First-principles data

We ran GAM on ordered Rb0.8K0.2F [#139] (remark: doubtful: it includes the strain energy of another functional's geometry) and found that its formation enthalpy is -2.7 eV/atom.
We ran MACE-MPA-0 (machine-learned potential) on a Zr-on-Y substitution in Ba2CaYTe4 [#10] (1-in-4 replacement) and found that its energy of substitution is 2.1 eV.
We ran r2SCAN on a neutral Ge vacancy in Ir3Ge [#140] (iridium-rich, 32 atoms/cell) and found that its formation energy is 2.7 eV.
When Nb6VPt [#139] is calculated with r2SCAN-L, the mean density of states in a window of roughly ±0.4 eV centred on EF is 0.965 states/eV per atom.
When the (110) surface plane of Fe2PtPdNi2 [#123] (thickness t = 5.6 Å) is calculated with SevenNet-l3i5 (machine-learned potential), the surface energy γ is 2.0 J/m^2.
When S substituting for N (site 1 of 2) in Ta3CN2 [P-6m2] (1 in 16) is calculated with r2SCAN, the a-axis lattice constant is 2.987 angstrom, the cell length c is 17.38 angstrom, the average distance from the impurity site to the 6 nearest atoms is 2.360 angstrom and the change in average atomic volume is 1.810 %.
We ran HSE06 on the (110) surface plane of ScNi [#221] (thickness t = 13.3 Å) and found that its calculated bandgap is 0.0 eV.
We ran HSE06 on a (10-10)-oriented slab of ZrNiAuAl (~11 Å thick, outermost Au replaced by Zn) and found that its workfunction is 3.5 eV.
When ordered Ge0.5Si0.5O2 [#7] is calculated with HSE06@PBE, the calculated bandgap is 6.3 eV.
We ran TPSS on a neutral Sb vacancy (site 3 of 5) in Al6AsSb5 [#8] (48-atom simulation cell, with respect to the elemental phases) (remark: doubtful: it includes the strain energy of another functional's geometry) and found that its formation energy is 3.3 eV.
When a neutral Ni vacancy in La2NiN2 [I4/mmm] (25-atom cell, from the pure elements) is calculated with SevenNet-l3i5 (machine-learned potential), the formation energy is 0.5 eV.
When a neutral Al vacancy (site 1 of 3) in Ga4Al3N5P2 [#8] (28 atoms/cell) is calculated with r2SCAN (remark: doubtful), the net spin magnetization integrated over the cell is 0.500 μB and the largest on-site spin moment is 0.175 μB.
When the (100) surface plane of BaNi2Si [#59] (thickness t = 8.0 Å) is calculated with r2SCAN (remark: doubtful), the mean density of states in a window of roughly ±0.2 eV centred on EF is 0.567 states/eV per atom.
When TaV5C6 [#12] is calculated with PET-OMAD-S (machine-learned potential), the G_VRH is 167.3 GPa, the Young's modulus (Voigt–Reuss–Hill average) is 420.6 GPa, the Poisson's ratio νH in the Hill approximation is 0.257, the aggregate compressional wave velocity VP is 8.160 km/s, the polycrystalline transverse sound velocity is 4.666 km/s and the elastic Debye temperature θD is 738.2 K.
When Nb8Fe [Fmmm] is calculated with MEAM (force field) (remark: without LO-TO splitting), the highest phonon wavenumber at q = 0 (without LO–TO splitting) is 184 1/cm.
We ran r2SCAN on HfZrSn [#62] and found that its mean density of states in a window of roughly ±0.4 eV centred on EF is 0.745 states/eV per atom.